We ran HSE06 on La7TcBr12 in R-3 and found that its calculated least direct gap is 0.39 eV.
We ran r2SCAN on monoclinic IrRhHf2As2 in No. 6 and found that its electrons per atom (filled shells, Hf 5d) is 2.9, its band centre from the valence band top (filled shells, Hf 5d) is -2.68 eV, its electrons per atom (filled shells, Rh 4d) is 8.3, its band centre from the valence band top (filled shells, Rh 4d) is -2.99 eV, its electrons per atom (filled shells, Ir 5d) is 8.0 and its band centre from the valence band top (filled shells, Ir 5d) is -3.12 eV.